r2SCAN meta-GGA run on Fe5NiRh6 (space group No. 65) finished: formation energy = -0.20 eV per atom
r2SCAN meta-GGA run on Mo2RhPt6 (space group No. 12) finished: formation energy = -0.29 eV per atom
r2SCAN+rVV10 run on U2AuSb4 (space group No. 115) finished: formation energy = -0.52 eV per atom
r2SCAN meta-GGA run on Cr5Rh (space group No. 123) finished: formation energy = 0.03 eV per atom
r2SCAN meta-GGA run on NiZr2S4 (space group No. 8) finished: formation energy = -1.57 eV per atom
r2SCAN meta-GGA run on Ba2CaPtO6 (space group No. 225) finished: formation energy = -2.18 eV per atom
r2SCAN meta-GGA run on Fe2Sb (space group I4/mmm) finished: formation energy = 0.03 eV per atom
r2SCAN meta-GGA run on Au4In (space group No. 74) finished: formation energy = -0.10 eV per atom
r2SCAN+U run on Mg2NbMoO6 (space group R3) finished: formation energy = -2.77 eV per atom
r2SCAN+rVV10 run on squaric acid (C4H2O4) finished: formation energy = -0.64 eV per atom
r2SCAN meta-GGA run on Ti2MoC3 (space group No. 62) finished: formation energy = -0.68 eV per atom
r2SCAN meta-GGA run on Y2RhPt3Si4 (space group No. 115) finished: formation energy = -1.19 eV per atom
r2SCAN+rVV10 run on Tl3Sr2UTe6 (space group No. 12) finished: formation energy = -1.06 eV per atom
r2SCAN meta-GGA run on CaNi2P2 (space group No. 129) finished: formation energy = -0.87 eV per atom
r2SCAN meta-GGA run on PdCu6Zn2 (space group No. 12) finished: formation energy = -0.13 eV per atom
r2SCAN+U+rVV10 run on Na2HgMnI6 (space group No. 146) finished: formation energy = -0.90 eV per atom
r2SCAN meta-GGA run on TbB12 (space group Fm-3m) finished: formation energy = -0.27 eV per atom
r2SCAN+rVV10 run on Rb2NaUS4 (space group No. 10) finished: formation energy = -1.58 eV per atom
r2SCAN+U run on pyrochlore Mn2Sb2O7 finished: formation energy = -1.80 eV per atom
r2SCAN meta-GGA run on ErMoB3 (space group P21/m) finished: formation energy = -0.69 eV per atom
r2SCAN meta-GGA run on SrLaRu2O6 (space group Pmn21) finished: formation energy = -2.23 eV per atom
r2SCAN meta-GGA run on W2Rh9Zn (space group No. 123) finished: formation energy = -0.26 eV per atom
r2SCAN meta-GGA run on DyVO4 (space group No. 141) finished: formation energy = -3.32 eV per atom
r2SCAN meta-GGA run on W2Ni3Ir4 (space group No. 12) finished: formation energy = -0.19 eV per atom